First-principles data

Calculations on Co2Mg11 [#217] with PBE (remark: doubtful) yield a DOS within ~0.4 eV of EF of 0.543 states/eV per atom.
Calculations on WMoN2 [#156] with PW91 yield a DOS within ~0.4 eV of EF of 0.398 states/eV per atom.
Calculations on Cu4AlVO8 [P2/m] with RPBE yield a DOS within ~0.4 eV of EF of 0.527 states/eV per atom and a largest local spin magnetic moment μ_spin of 0.001 μB.
With WC, we obtain for PtGe [#198] a DOS within ~0.4 eV of EF of 0.306 states/eV per atom.
With r2SCAN, we obtain for W6AlSiC4 [#187] (uniaxially strained by +2% along [1-100]) a DOS within ~0.4 eV of EF of 0.575 states/eV per atom.
Calculations on WSnSe4 [#31] (same cell size and shape as WSnS4) with LDA yield a DOS within ~0.4 eV of EF of 0.468 states/eV per atom.
Calculations on TiTaNbCo9 [#99] with PBE yield a DOS within ~0.4 eV of EF of 1.106 states/eV per atom.
With PBEsol, we obtain for Co4NiSi10 [#87] (biaxial ε∥ = -2.25%, (001) plane) a DOS within ~0.4 eV of EF of 0.275 states/eV per atom, a strain-induced change in total energy of 8.908 meV/atom and an avg. in-plane stress (+ = tension) of -5.253 GPa.
With LDA, we obtain for TaWMo2S8 [P3m1] (remark: doubtful) a DOS within ~0.4 eV of EF of 0.175 states/eV per atom.
Calculations on Ni3O4 spinel ((001) biaxial strain, ε∥ = +3%, ε⊥ = 0) with PBEsol yield a DOS within ~0.4 eV of EF of 0.706 states/eV per atom, a strain-induced change in total energy of 23.21 meV/atom and an avg. in-plane stress (+ = tension) of 12.52 GPa.
Calculations on Ti3Mo3Si5 [#8] with rSCAN yield a DOS within ~0.4 eV of EF of 0.605 states/eV per atom.
With PBEsol, we obtain for Cu5FeSe6 [#156] ((0001) biaxial strain, ε∥ = +3%, ε⊥ = 0) a DOS within ~0.4 eV of EF of 0.628 states/eV per atom, a spin polarization near the Fermi level of -32.83 %, a largest local spin magnetic moment μ_spin of 2.625 μB and an avg. in-plane stress (+ = tension) of 3.778 GPa.
With r2SCAN, we obtain for RbTeSeO6 [#74] a DOS within ~0.4 eV of EF of 0.085 states/eV per atom.
Calculations on NbZrCrN3 [#107] (biaxial ε∥ = -1%, (001) plane) with PBE yield a DOS within ~0.4 eV of EF of 0.404 states/eV per atom, a strain-induced change in total energy of 3.658 meV/atom and an avg. in-plane stress (+ = tension) of -5.509 GPa.
With LDA, we obtain for Hf2WMoO8 [#65] a DOS within ~0.4 eV of EF of 0.495 states/eV per atom, a spin polarization near the Fermi level of 6.53 % and a largest local spin magnetic moment μ_spin of 1.620 μB.
With PBE, we obtain for HfZr2VN4 [#25] (spin polarization neglected) a DOS within ~0.4 eV of EF of 0.501 states/eV per atom and an energy relative to the ferromagnetically initialized configuration of 85.06 meV per V atom.
Calculations on Fe7CoPdNi5 [#99] with WC yield a DOS within ~0.4 eV of EF of 0.930 states/eV per atom, a spin polarization near the Fermi level of -26.81 % and a largest local spin magnetic moment μ_spin of 2.670 μB.
Calculations on CPb3 [#6] with LDA yield a DOS within ~0.4 eV of EF of 0.398 states/eV per atom.
Calculations on Fe6Co6PtNi [P4mm] (+0.5% biaxial strain in the (100) plane) with PBE yield a DOS within ~0.4 eV of EF of 0.853 states/eV per atom, a spin polarization near the Fermi level of -59.79 %, a largest local spin magnetic moment μ_spin of 2.807 μB, a strain-induced change in total energy of 0.370 meV/atom and an avg. in-plane stress (+ = tension) of 0.970 GPa.
With PBE+D3(BJ), we obtain for Ti4S5Se3 [#156] (ordered P3m1 structure with 30% unlike-atom pairs) a DOS within ~0.4 eV of EF of 0.399 states/eV per atom and a ΔE relative to the P3m1 ordered structure (25% unlike pairs) of -8.864 meV/atom.
With revPBE+D3(BJ), we obtain for AlB5Sb6 [#187] (remark: doubtful) a DOS within ~0.4 eV of EF of 0.313 states/eV per atom.
With GFN1-xTB (tight binding), we obtain for PbSi5C3Ge3 [#156] (uniaxial ε_[1-100] = +2.25%, ε⊥ = 0) a DOS within ~0.4 eV of EF of 0.107 states/eV per atom, a strain-induced change in total energy of 4.279 meV/atom and a uniaxial stress (tension positive) of 3.356 GPa.
With PBE, we obtain for Hg8Te3Se2S3 [#99] a DOS within ~0.4 eV of EF of 0.432 states/eV per atom.
With rev-vdW-DF2, we obtain for LiNbO2 [P3m1] (at 4 GPa) a DOS within ~0.4 eV of EF of 0.268 states/eV per atom.
With PBE, we obtain for Pt3CoNi8 [#47] (same cell size and shape as Fe3CoNi8) a DOS within ~0.4 eV of EF of 1.340 states/eV per atom, a spin polarization near the Fermi level of -43.77 % and a largest local spin magnetic moment μ_spin of 1.667 μB.
Calculations on Hf3Co2Si3 [Cmcm] (-1% biaxial strain in the (001) plane) with PBE yield a DOS within ~0.4 eV of EF of 0.710 states/eV per atom, a strain-induced change in total energy of 3.671 meV/atom and an avg. in-plane stress (+ = tension) of -3.736 GPa.
With r2SCAN, we obtain for NiSb2 [Pnnm] a DOS within ~0.4 eV of EF of 0.398 states/eV per atom.
With PBE, we obtain for Hf2TiMoSi2 [#11] (biaxial ε∥ = -1.2%, (010) plane) a DOS within ~0.4 eV of EF of 0.581 states/eV per atom, a spin polarization near the Fermi level of -10.59 %, a largest local spin magnetic moment μ_spin of 0.329 μB, a strain-induced change in total energy of 3.991 meV/atom and an avg. in-plane stress (+ = tension) of -3.050 GPa.
Calculations on TaNbSi4 [P2] (+1.12% shear strain between [001] and [100]) with PBEsol yield a DOS within ~0.4 eV of EF of 0.306 states/eV per atom, a strain-induced change in total energy of 0.817 meV/atom and a shear stress τ of 1.614 GPa.
With r2SCAN, we obtain for LuFe6Ge3Si3 [#187] (spin polarization neglected) (remark: doubtful) a DOS within ~0.4 eV of EF of 1.181 states/eV per atom.
Calculations on Lu4PdCd [F-43m] (on the lattice of Lu4NiCd) with PBEsol yield a DOS within ~0.4 eV of EF of 0.836 states/eV per atom.
Calculations on Ti2HfCN2 [Immm] with PBEsol yield a DOS within ~0.4 eV of EF of 0.322 states/eV per atom and a ΔE relative to the Imm2 configuration of 3.373 meV/atom.